γ-gallium(II) selenide in R3m, W substituting for Se (site 1 of 2), 1 in 14
functional: rVV10
substitution energy E_sub: 5.7 eV